Formula & Functional & Reaction enthalpy at 298 K [eV] \\
\hline
reaction Mo(N(CH3)2)4(g) + 8/3 NH3(g) → Mo(s) + 10/3 N2(g) + 8 CH4(g) & CCSD(T) with measured sublimation enthalpies & -6.27 \\